According to B3LYP-D4/C-PCM with 12 explicit outer waters, Ce(C4H2O4)(H2O)8⁺ (aq) (capped square antiprismatic, doublet, ligand bound by 1 carboxyl O; ligand, in any protonation state: maleate) has an avg. d(Ce–O_carboxyl) of 2.456 Å, an average Ce–OH₂ bond length of 2.634 Å, a number of solute–H···OH₂ hydrogen bonds to the outer waters of 10 and a number of hydrogen bonds accepted from outer-sphere water molecules of 6.
According to B3LYP-D4/C-PCM with 12 explicit outer waters, [Ce(C6H5O7)(OH)(H2O)4]⁻(aq) (dodecahedral, doublet, ligand bound by 1 alcohol OH and 2 carboxyl O, protonated at coordinated alcohol O; ligand, in any protonation state: citrate) has an avg. d(Ce–O_carboxyl) of 2.516 Å, a mean Ce–OH bond length to the ligand's alcohol group of 2.582 Å, a d_avg(Ce–OH) of 2.368 Å, an average Ce–OH₂ bond length of 2.615 Å, a number of solute–H···OH₂ hydrogen bonds to the outer waters of 7 and a number of hydrogen bonds accepted from outer-sphere water molecules of 10.